compound & symmetry & functional & remark & result \\
\hline
CoAsTe & Pbca & r2SCAN shifted to the HSE06 gap & - & calculated onset above band gap 0.22 eV; onset of direct absorption at 10 per μm 1.54 eV; direct absorption at 589 nm 44 per μm; efficiency of an ideal solar cell 0.5 μm thick by direct absorption 16.2 % \\
AuSbSe & Pc & r2SCAN+rVV10 shifted to the HSE06 gap & - & calculated onset above band gap 0.17 eV; onset of direct absorption at 10 per μm 1.52 eV; direct absorption at 589 nm 36 per μm; efficiency of an ideal solar cell 0.5 μm thick by direct absorption 19.2 % \\
Sr5Bi2O2 & P4/mmm & r2SCAN+rVV10 shifted to the HSE06 gap & - & calculated onset above band gap 0.23 eV; onset of direct absorption at 10 per μm 1.99 eV; direct absorption at 589 nm 13 per μm; efficiency of an ideal solar cell 0.5 μm thick by direct absorption 27.0 % \\
Tl3TiCl7 & Cm & r2SCAN+rVV10 shifted to the HSE06 gap & - & calculated onset above band gap 0.06 eV; onset of direct absorption at 10 per μm 2.58 eV; direct absorption at 589 nm 0.00 per μm; efficiency of an ideal solar cell 0.5 μm thick by direct absorption 11.6 % \\
TlCuMn2Cl8 & #147 & r2SCAN+U+rVV10 shifted to the HSE06 gap & - & calculated onset above band gap 0.16 eV; onset of direct absorption at 10 per μm 1.03 eV; direct absorption at 589 nm 10 per μm; efficiency of an ideal solar cell 0.5 μm thick by direct absorption 23.3 % \\
KLiIrCl6 & #163 & r2SCAN+rVV10 shifted to the HSE06 gap & - & calculated onset above band gap 0.01 eV; onset of direct absorption at 10 per μm 1.35 eV; direct absorption at 589 nm 0.00 per μm; efficiency of an ideal solar cell 0.5 μm thick by direct absorption 21.0 % \\
Li2TlNpO6 & #146 & r2SCAN shifted to the HSE06 gap & - & calculated onset above band gap 0.37 eV; onset of direct absorption at 10 per μm 3.63 eV; direct absorption at 589 nm 0.00 per μm; efficiency of an ideal solar cell 0.5 μm thick by direct absorption 7.0 % \\
AgCuGa2O4 & #187 & r2SCAN shifted to the HSE06 gap & - & calculated onset above band gap 2.31 eV; onset of direct absorption at 10 per μm 4.65 eV; direct absorption at 589 nm 0.00 per μm; efficiency of an ideal solar cell 0.5 μm thick by direct absorption 0.6 % \\
RaLa2CoS5 & #140 & r2SCAN shifted to the HSE06 gap & - & calculated onset above band gap 0.18 eV; onset of direct absorption at 10 per μm 2.75 eV; direct absorption at 589 nm 0.00 per μm; efficiency of an ideal solar cell 0.5 μm thick by direct absorption 8.6 % \\
Nd2GeCl2 & #164 & r2SCAN+rVV10 shifted to the HSE06 gap & 4f levels left out & calculated onset above band gap 0.38 eV; onset of direct absorption at 10 per μm 0.88 eV; efficiency of an ideal solar cell 0.5 μm thick by direct absorption 8.0 % \\
TlSb3S5 & #14 & r2SCAN+rVV10 shifted to the HSE06 gap & - & calculated onset above band gap 0.09 eV; onset of direct absorption at 10 per μm 2.41 eV; direct absorption at 589 nm 0.00 per μm; efficiency of an ideal solar cell 0.5 μm thick by direct absorption 17.8 % \\
RbAuThSe3 & #63 & r2SCAN+rVV10 shifted to the HSE06 gap & - & calculated onset above band gap 0.17 eV; onset of direct absorption at 10 per μm 3.23 eV; direct absorption at 589 nm 0.00 per μm; efficiency of an ideal solar cell 0.5 μm thick by direct absorption 9.9 % \\
SrZrSe3 & Pnma & r2SCAN+rVV10 shifted to the HSE06 gap & - & calculated onset above band gap 0.79 eV; onset of direct absorption at 10 per μm 2.33 eV; direct absorption at 589 nm 6.8 per μm; efficiency of an ideal solar cell 0.5 μm thick by direct absorption 14.2 % \\
CaAl2P2 & #194 & r2SCAN shifted to the HSE06 gap & - & calculated onset above band gap 1.64 eV; onset of direct absorption at 10 per μm 2.70 eV; direct absorption at 589 nm 0.00 per μm; efficiency of an ideal solar cell 0.5 μm thick by direct absorption 3.0 % \\
Cd2CoO4 & #14 & r2SCAN+U shifted to the HSE06 gap & - & calculated onset above band gap 0.34 eV; onset of direct absorption at 10 per μm 2.49 eV; direct absorption at 589 nm 0.20 per μm; efficiency of an ideal solar cell 0.5 μm thick by direct absorption 15.6 % \\
PaU2O8 & #51 & r2SCAN shifted to the HSE06 gap & - & calculated onset above band gap 0.00 eV; onset of direct absorption at 10 per μm 2.59 eV; direct absorption at 589 nm 0.00 per μm; efficiency of an ideal solar cell 0.5 μm thick by direct absorption 6.3 % \\
CsNaTlAs & #44 & r2SCAN shifted to the HSE06 gap with spin–orbit coupling & - & calculated onset above band gap 0.14 eV; onset of direct absorption at 10 per μm 1.47 eV; direct absorption at 589 nm 28 per μm; efficiency of an ideal solar cell 0.5 μm thick by direct absorption 11.2 % \\
LaMgPH2 & #99 & r2SCAN shifted to the HSE06 gap & - & calculated onset above band gap 0.22 eV; onset of direct absorption at 10 per μm 2.34 eV; direct absorption at 589 nm 5.1 per μm; efficiency of an ideal solar cell 0.5 μm thick by direct absorption 21.1 % \\
FrMnAs & #129 & r2SCAN+rVV10 shifted to the HSE06 gap & - & calculated onset above band gap 0.04 eV; onset of direct absorption at 10 per μm 2.07 eV; direct absorption at 589 nm 12 per μm; efficiency of an ideal solar cell 0.5 μm thick by direct absorption 31.0 % \\
C24H16Cl2Cu2N2O2 & #2 & r2SCAN+rVV10 shifted to the HSE06 gap & - & calculated onset above band gap 0.26 eV; onset of direct absorption at 10 per μm 2.24 eV; direct absorption at 589 nm 0.00 per μm; efficiency of an ideal solar cell 0.5 μm thick by direct absorption 14.9 % \\
Rb2SnI2Br4 & #139 & r2SCAN+rVV10 shifted to the HSE06 gap & - & calculated onset above band gap 0.55 eV; onset of direct absorption at 10 per μm 3.01 eV; direct absorption at 589 nm 1.8 per μm; efficiency of an ideal solar cell 0.5 μm thick by direct absorption 14.6 % \\
C6H14ClEuN10O7 & #2 & r2SCAN+rVV10 shifted to the HSE06 gap & - & calculated onset above band gap 0.00 eV; onset of direct absorption at 10 per μm 2.19 eV; direct absorption at 589 nm 0.00 per μm; efficiency of an ideal solar cell 0.5 μm thick by direct absorption 13.2 % \\
Ba2YWO6 & P42/m & r2SCAN+U shifted to the HSE06 gap & - & calculated onset above band gap 0.76 eV; onset of direct absorption at 10 per μm 1.62 eV; direct absorption at 589 nm 0.23 per μm; efficiency of an ideal solar cell 0.5 μm thick by direct absorption 7.1 % \\
Am3O4Br & #63 & r2SCAN shifted to the HSE06 gap & - & calculated onset above band gap 0.03 eV; onset of direct absorption at 10 per μm 2.66 eV; direct absorption at 589 nm 0.00 per μm; efficiency of an ideal solar cell 0.5 μm thick by direct absorption 10.2 % \\
KCeZnTe3 & Cmcm & r2SCAN+rVV10 shifted to the HSE06 gap & - & calculated onset above band gap 0.74 eV; onset of direct absorption at 10 per μm 3.46 eV; direct absorption at 589 nm 0.00 per μm; efficiency of an ideal solar cell 0.5 μm thick by direct absorption 5.0 % \\
Li5Mn3O8 & #1 & r2SCAN+U shifted to the HSE06 gap & - & calculated onset above band gap 0.34 eV; onset of direct absorption at 10 per μm 4.33 eV; direct absorption at 589 nm 0.00 per μm; efficiency of an ideal solar cell 0.5 μm thick by direct absorption 5.2 % \\
Ba3InP3 & #64 & r2SCAN+rVV10 shifted to the HSE06 gap & - & calculated onset above band gap 0.14 eV; onset of direct absorption at 10 per μm 2.21 eV; direct absorption at 589 nm 8.6 per μm; efficiency of an ideal solar cell 0.5 μm thick by direct absorption 28.3 % \\
Er2Ti2O5S2 & #139 & r2SCAN shifted to the HSE06 gap & 4f levels left out & calculated onset above band gap 0.92 eV; onset of direct absorption at 10 per μm 3.50 eV; direct absorption at 589 nm 0.053 per μm; efficiency of an ideal solar cell 0.5 μm thick by direct absorption 6.7 % \\
Sn3GeBr8 & R-3m & r2SCAN+rVV10 shifted to the HSE06 gap & - & calculated onset above band gap 0.35 eV; onset of direct absorption at 10 per μm 3.64 eV; direct absorption at 589 nm 0.00 per μm; efficiency of an ideal solar cell 0.5 μm thick by direct absorption 5.5 % \\
Cs3KTl2H6 & #164 & r2SCAN+rVV10 shifted to the HSE06 gap & - & calculated onset above band gap 0.53 eV; onset of direct absorption at 10 per μm 2.85 eV; direct absorption at 589 nm 0.00 per μm; efficiency of an ideal solar cell 0.5 μm thick by direct absorption 8.2 % \\
CrP4O12 & #15 & r2SCAN+U shifted to the HSE06 gap & - & calculated onset above band gap 0.00 eV; onset of direct absorption at 10 per μm 0.81 eV; efficiency of an ideal solar cell 0.5 μm thick by direct absorption 24.2 % \\
CuCdPu2O8 & #65 & r2SCAN shifted to the HSE06 gap & - & calculated onset above band gap 0.08 eV; onset of direct absorption at 10 per μm 2.58 eV; direct absorption at 589 nm 0.00 per μm; efficiency of an ideal solar cell 0.5 μm thick by direct absorption 15.9 % \\